First-principles data

reaction CH3OH* → CH3* + OH* on Rh(111) precovered with 1.9 (MeCp) per nm², simulation cell of 1.57 nm² in the surface plane by optB88-vdW//rev-vdW-DF2 (remark: not checked against measurements) -> ΔE$_r$ (each adsorbed species calculated separately) -0.24 eV
the reaction N2H4* → 2 NH2* on Ir(111) precovered with 2.5 Me-amd per nm², 1.61 nm² cell, Me-amd: N,N'-dimethylacetamidinate by RPBE//rev-vdW-DF2 (remark: not checked against measurements) -> ΔE$_r$ (each adsorbed species calculated separately) -1.08 eV